the cubic NaF(100)/tetragonal BaZrN₂(001) interface was studied in r2SCAN+rVV10 with HSE06 band edges, where its valence-band edge of the film above that of the substrate equals -5.79 eV and its conduction-band edge of the film above that of the substrate equals 1.06 eV.